First-principles data

cubic NTa, r2SCAN-optimized geometry by r2SCAN + SOC + Boltzmann transport with a constant mean free path (remark: not checked against measurements; the lattice has imaginary phonons at 295 K in one or more functionals) → transverse orbital magnetoresistance Δρ/ρ at Bλ = 100 T nm (averaged over three axes) 1.3 %, transverse orbital magnetoresistance Δρ/ρ at Bλ = 1000 T nm (averaged over three axes) 25 %, three-axis-averaged longitudinal orbital magnetoresistance at Bλ = 100 T·nm 0.22 %, three-axis-averaged longitudinal orbital magnetoresistance at Bλ = 1000 T·nm 5.3 %
clean Ru(0001), surface Ru atom (bonded to 9 Ru, and to C of the adsorbate; level with the adsorbate-free surface's top heavy atom; one of 3 alike) beside the adsorbed product of the step Ru(dmbd)(CO)3 → C9H9O3Ru* + H* (Ru(dmbd)(CO)3 dissociates at a C-H bond of one of the diene's methyls; dmbd = 2,3-dimethylbutadiene), surface concentration Γ = 0.99 nm⁻² by r2SCAN+rVV10 (remark: the product may have lower forms) → minimum Ru–Ru bond length 2.57 angstrom, longest Ru–Ru bond length 2.76 angstrom, ruthenium–carbon bond distance to the adsorbate 2.37 angstrom
amorphous phase of HfAl2O5, one H2O molecule by r2SCAN+rVV10 (remark: not checked against measurements; a learned potential made the glass; for the intact gas, which may also react with the glass; may be too low, as a cell with no path isn't counted; in some cells the gas reacts beyond the saddle) → median permeation barrier over 2 cells (highest point on the lowest-barrier path through the glass, relative to the free gas) 1.62 eV, permeation barrier height ΔE‡ + ΔZPE (highest point of the easiest path through the glass minus the free gas, median of 2 cells) 1.75 eV
HfO2 (polar orthorhombic Pca2₁) doped with Yb on 6.25% of the cation sublattice and charge-balanced by vacancies on 1.56% of O sites, σ = 0, Hf30Yb2O63 SQS (one configuration), homogeneous P reversal through P4_2/nmc by r2SCAN+rVV10 (remark: the tetragonal structure is distorted) → mean anion displacement relative to the cations 0.540 angstrom, mean effective charge of an anion over its switching displacement -1.95 e
initially clean Si(100)-p(2×2) buckled-dimer surface with Cl at a coverage of 10.2 × 10¹⁴ cm⁻², one impact of a neutral 25 eV Ar atom, incident along the normal, aimed at a point 0.1 Å from the highest atom, which is Cl, on a line that passes 0.10 Å from Cl 1.0 Å above the top and 1.68 Å from Si at the top, slab at 0 K, depths below the host's highest atom, negative above it by r2SCAN molecular dynamics (remark: one trajectory, not a mean) → potential energy gain after 463 fs 12.47 eV, potential energy gain after 505 fs 11.82 eV
loss of one Cl atom from adsorbed MoCl4 to the Mo(110) surface, leaving MoCl3* and Cl*, at a NH precoverage of 10.7 per nm², 1.12 nm² of surface per periodic cell by RPBE//rev-vdW-DF2 → apparent activation energy relative to the gas-phase reactant -0.75 eV, coverage-induced shift of the transition-state energy from its clean-surface value, both relative to the gas phase 2.68 eV
a-InGaZnO4 at a low density of 5.53 g/cm³, Ga atom (bonded to 4 O; 3.66 Å from the defect) at an O vacancy (charge +2; the missing O was bonded to 1 In, 2 Ga and 1 Zn; nearest metals Ga at 2.1 Å, Ga at 2.2 Å, In at 2.5 Å, Zn at 2.8 Å and Ga at 3.7 Å) by r²SCAN (remark: not checked against measurements; a learned potential made the glass; without the cell's charged background, about 0.2 eV higher per unit of positive charge; with the core hole its sign may differ) → Ga 1s binding energy shift without final-state effects, relative to the Ga average in the defect-free film -0.03 eV, defect-induced initial-state shift in the Ga 1s binding energy of the same atom 0.02 eV
cristobalite-like GeSe2 (#122), Sn substituting for Ge by HSE06 → minimum Sn–Se interatomic distance in charge state 0 2.53 angstrom, distance of the Sn atom from the lattice site, charge 0 0.01 angstrom, minimum Sn–Se interatomic distance in charge state -2 2.69 angstrom, distance of the Sn atom from the lattice site, charge -2 0.56 angstrom
cleavage of the InCl(NC4H8)–Cl bond in gas-phase InCl2(NC4H8), ligand: pyrrolidino by r2SCAN-D4//ωB97X-D3(BJ) (remark: not checked against measurements) → ΔE_diss(0 K) 3.49 eV
α-quartz SiO2 (P3221), interstitial C, charge -2, atom: Si with 3 O at 1.64 to 1.67 Å and 1 C at 1.75 Å, 1.8 Å from the defect by HSE06 ΔSCF on r2SCAN geometries (remark: such values missed their lab check; the frozen core may make Si's shifts 10 to 20% too large) → ΔBE(Si 2p) vs. defect-free bulk -3.36 eV
amorphous indium gallium zinc oxide with an atomic ratio of In:Ga:Zn = 1:1:2, O atom (bonded to 1 In and 2 Ga; 2.69 Å from the defect) at an O vacancy (charge +2; the missing O was bonded to 2 Ga and 1 Zn; nearest metals Ga at 1.7 Å, Zn at 1.9 Å, Ga at 1.9 Å, Zn at 3.3 Å and In at 3.3 Å) by r²SCAN (remark: not checked against measurements; a learned potential made the glass; the structure isn't a minimum in HSE06; includes a lasting rearrangement of the glass; without the cell's charged background, about 0.2 eV higher per unit of positive charge; with the core hole its sign may differ) → O 1s binding energy shift without final-state effects, relative to the O average in the defect-free film 0.12 eV, defect-induced initial-state shift in the O 1s binding energy of the same atom 0.20 eV
amorphous indium gallium zinc oxide with an atomic ratio of In:Ga:Zn = 5:1:3, O atom (bonded to 2 In and 2 Zn at 1.91 to 2.50 Å), quenched, defect-free, sample ID 4 by LAK on r2SCAN geometries (remark: such values missed their lab check; a learned potential made the glass) → oxygen-17 quadrupolar coupling C_Q -2.62 MHz
clean Cu(111), reaction CHO2* → H* + CO2 at a full inhibitor layer of HCOOH (bound by HCOOH → CHO2* + ½ H2; 6.7 per nm²), cell footprint 1.48 nm² by r2SCAN+rVV10 (remark: other bonds change too) → C–H separation at the saddle point for the bond that breaks 1.53 angstrom, shorter of the two scissile oxygen–copper bond distances at the transition state 2.09 angstrom, longer of the two scissile O–Cu bond lengths in the TS geometry 3.63 angstrom, lower bound on the saddle-point imaginary frequency 638 cm-1, zero-point energy change from the reactant state to the transition state -0.18 eV
reaction MoOCl4* + H* → MoOCl3* + HCl* on Si-terminated tetragonal MoSi2(112) by harmonic transition-state theory on rev-vdW-DF2 (remark: this method missed its lab check on barriers; the surface itself rearranges; further bonds break past the saddle) → log10 of the forward rate coefficient in s⁻¹ per surface site at 200 °C, for unit coverages of the reactants -6.7, log10 of the forward rate coefficient in s⁻¹ per surface site at 300 °C, for unit coverages of the reactants -3.1, log10 of the forward rate coefficient in s⁻¹ per surface site at 400 °C, for unit coverages of the reactants -0.5, log10(k_rev/s⁻¹) at 300 °C, per site at unit coverages -0.8
SiI3N(C(CH3)(NCH3))(CH3) adsorbate on Ni–Si-terminated NiSi(111) by detailed balance with unit sticking on optB88-vdW//rev-vdW-DF2 (remark: the same calculation in rev-vdW-DF2 missed its lab check on binding energies; a lower, chelated state may have been missed; some starts fell apart, so it may be short-lived) → base-10 logarithm of the desorption rate constant in s⁻¹ at 200 °C 6.9, base-10 logarithm of the desorption rate constant in s⁻¹ at 300 °C 9.3, base-10 logarithm of the desorption rate constant in s⁻¹ at 400 °C 10.9
NH2/NH-terminated β-Si3N4(0001) with 6.0 NH2 nm⁻² and 6.0 NH nm⁻², N atom (in F5H5HfN3W; bonded to 3 H and Hf; donating an H bond to F, donating an H bond to N) of the adsorbed product of the step Hf-N-H* + WF6 → Hf-N-WF5* + HF (earlier: HfCl4 binds at N-H and loses Cl as HCl, then NH3 replaces the grafted group's Cl with NH2, releasing HCl (three times)), surface concentration Γ = 0.67 nm⁻² by r2SCAN on r2SCAN+rVV10 geometries (remark: the product may have lower forms) → N Bader charge (ground state) -1.31 e, final-state Bader charge of N, including the core-hole charge -1.30 e, gain in QTAIM electron population of the adsorbate due to the core hole (exaggerates the charge transfer) 0.19
interstitial Mg in porous organosilicate glass (SiCOH) (methyl:Si ratio 2:3), averaged over the lowest-energy site in each cell by r²SCAN (remark: not checked against measurements; the glass is a bond-switching model) → (+2/0) level relative to the valence band maximum 3.27 eV
monoclinic HfO2 (P21/c), Si on Hf's site next to Sn on Hf's site, charge 0, C1 symmetry, local vibrational mode: the 2nd highest of 3 by r²SCAN (remark: its lab check passed, but had no case like this; may lie within the host's longitudinal optical band) → change in harmonic wavenumber when the defect's silicon-28 atom is replaced by silicon-30 -6.0 cm-1
monoclinic O2Zr (#14), N-vacancy pair (N_O–V_O), charge 0, spin 1/2, on the O site with 4 Zr at a mean 2.21 Å and the O site with 3 Zr at a mean 2.09 Å, about C1 symmetry, nucleus: Zr with 5 O at 2.09 to 2.18 Å and 1 N at 2.12 Å, 4.14 Å from the atom with the most spin by PBEsol on HSE06 geometries → local spin population from Voronoi analysis 0.173 electrons
the gas-phase dissociation Co(O)H⁻ → CoH⁻ + O by ωB97M-V//ωB97X-D3(BJ) (remark: not checked against measurements; unsure, as CCSD(T) disagrees; a ground state's spin is unsure) → dissociation energy at 0 K 5.56 eV
gaseous BMe2(OEt), name: ethoxydimethylborane by ωB97M-V//ωB97X-D3(BJ) → C 2p weight in the hole orbital created by vertical ionization 49 %, O 2p weight in the hole orbital created by vertical ionization 27 %, B 2p weight in the hole orbital created by vertical ionization 9 %, H 1s weight in the hole orbital created by vertical ionization 8 %, RMS radius of the vertically ionized orbital 1.8 angstrom
the gas-phase dissociative electron attachment e⁻ + VBr4 → VBr3⁻ + Br by r2SCAN-D4//ωB97X-D3(BJ) (remark: not checked against measurements) → 0 K thermochemical limit for the reaction 0.04 eV
La-doped layered hexagonal Al0.75Sc0.25N (8.33% of cation sites, layers held flat), +2% biaxial strain relative to the wurtzite phase's (0001) plane, one Al32Sc12La4N48 SQS cell by r2SCAN+rVV10 → average Bader charge of Al 2.50 e, average Bader charge of La 1.75 e, average Bader charge of Sc 1.87 e, average Bader charge of N -2.28 e
ordered In0.125Al0.875N (#8), Zr substituting for Al, atomically ordered alloy, substitution at the 4b Wyckoff site, 4 neighbouring N atoms, average site–N distance 1.90 Å by HSE06 (remark: a further charge may be stable; this method missed its lab check) → highest stable charge state 1 e, lowest stable charge state 0.00 e
F-covered monoclinic ZrO2(-111), 18.0 F atoms/nm², top Zr atom (originally bonded to already come out onto the surface, 6.4 Å from its site, and has 6 F) carrying 4 Cl (the surface has 4 F fewer), 1.33 nm² cell of a rebuilt version of the surface by r2SCAN+rVV10 (remark: a state may be metastable; the surface has many rebuilt forms, and lower ones may exist; the surface is metastable, as it has a lower form) → q_Bader(Zr) 2.50 e, Σq_Bader over the ligands -2.39 e, distance the Zr atom is displaced outwards 0.15 angstrom, bond length from the Zr atom to its nearest bonded surface atom 2.20 angstrom, no. of Zr-surface bonds left 2
Ta(110) under 1.5% of biaxial compression by RPBE → work function Φ 4.71 eV
orthorhombic Pca2₁ Hf0.5Zr0.5O2, (001) film, εxx = εyy = +1%, single SQS cell (Hf16Zr16O64) by PBEsol (remark: not checked against measurements) → lattice constant a 5.295 angstrom, unit-cell edge b 5.085 angstrom, lattice constant c 5.024 angstrom
nitrogen incorporated in place of oxygen in an amorphous In-Zn-O network (In-to-Zn ratio of 2 to 1), O site originally coordinated by Zn (1.90 Å) and two In (2.05 and 2.08 Å) by HISS (remark: a learned potential made the glass; not checked against measurements, and a related check on crystals missed; one site in one model; includes a lasting rearrangement of the glass) → reaction energy Er for occupying the vacant O site from ½N2 (charge state going from 0 to -1, electron chemical potential at the CBM, negative if downhill) 0.52 eV, reaction energy Er for occupying the vacant O site from ½N2 (charge state going from +2 to -1, electron chemical potential at the CBM, negative if downhill) 0.35 eV
a shorted capacitor of tetragonal (P4mm) KNbO3 (001) between Ni-ended NiAl(001) electrodes, 17 cation planes thick, ending in NbO2, CsCl-type NiAl strained to fit the film, abrupt single-domain model, planes counted from the interface that the polarization points away from by r2SCAN+rVV10 (remark: not checked against measurements) → layer-projected DOS at the Fermi energy, cation layer 13 0.32 per eV per cation, layer-projected DOS at the Fermi energy, cation layer 14 0.0048 per eV per cation, layer-projected DOS at the Fermi energy, cation layer 15 0.44 per eV per cation, layer-projected DOS at the Fermi energy, cation layer 16 0.0085 per eV per cation, layer-projected DOS at the Fermi energy, cation layer 17 0.58 per eV per cation
Al (#225), under (001)[100] shear, all other stress components relaxed by r²SCAN (remark: past the first instability in r2SCAN) → ΔV/V0 at shear strain γ = 17.5% 2.7 %, ΔV/V0 at shear strain γ = 19.2% 3.1 %, ΔV/V0 at shear strain γ = 21% 3.4 %
O-precovered Rh(111) (9.9 × 10¹⁴ O cm⁻²): H2* → 2 H*, 1.01 nm² of surface per periodic cell by harmonic transition-state theory on optB88-vdW//rev-vdW-DF2 (remark: the same calculation in rev-vdW-DF2 missed its lab check on clean surfaces' barriers; the layer rearranges into a higher form than its reference, and a lower one may exist; the search may have missed a lower arrangement of the layer; getting through the layer probably has a higher barrier) → log10 k_fwd (s⁻¹) at 200 °C 4.8, log10 k_fwd (s⁻¹) at 300 °C 5.8, log10 k_fwd (s⁻¹) at 400 °C 6.4, log10(k_rev/s⁻¹) at 300 °C, per site at unit coverages 10.0, base-10 logarithm of the reaction probability per incident gas molecule at 300 °C, if not blocked by the layer -5.8
bare rutile TiO2(110), ordered monolayer of the thiol C12H26S (R-SH → RS* + H*, R = dodecyl, H* on a surface anion), surface density 5.23 molecules per nm², 2 in each cell by r2SCAN+rVV10 on rev-vdW-DF2 geometries (remark: this kind of calculation missed its lab check; sensitive to the slab's thickness; such changes were mostly too negative; not every molecule is bonded to the surface; protons moved, so the layer isn't quite the equation's product) → coating-induced vacuum level shift without band bending -0.83 eV